First-principles data

With r2SCAN+U, we obtain for Cs₂V₄O₉ in P4₂/m, #84 a bulk over shear modulus of 2.17, a longitudinal sound speed of 4.12 km/s, a transverse sound speed of 2.20 km/s, a mean sound speed of 2.46 km/s, a Debye temperature of 286 K and a minimum lattice thermal conductivity of 0.72 W/(m K).